HSE06 predicts that vanadium at the Si position next to Cl at the C position in 4H-CSi [P6₃mc] (4H polytype, charge -1, spin 3/2, on the hexagonal site of C and the hexagonal site of Si, about Cs symmetry, nucleus: C with 4 Si at 1.87 to 1.91 Å, 4.53 Å from the atom with the most spin, mean of 3 alike) has a smallest-magnitude principal value of the ¹³C hyperfine tensor of 5.53 MHz, a ¹³C hyperfine tensor eigenvalue with the second-largest absolute value of 5.56 MHz, a ¹³C hyperfine tensor eigenvalue with the largest absolute value of 7.31 MHz and a core contribution to A_iso(¹³C) of -0.34 MHz. HSE06 predicts that the Mg_{C}–As_{C} complex in diamond (C) (charge 0, spin 1/2, about C3v symmetry, nucleus: C with 3 C at 1.48 to 1.57 Å and 1 Mg at 1.82 Å, 2.48 Å from the atom with the most spin, mean of 3 alike) has a smallest-magnitude principal value of the ¹³C hyperfine tensor of 33.3 MHz, a ¹³C hyperfine tensor eigenvalue with the second-largest absolute value of 33.8 MHz, a ¹³C hyperfine tensor eigenvalue with the largest absolute value of 85.0 MHz and a core contribution to A_iso(¹³C) of -19.6 MHz.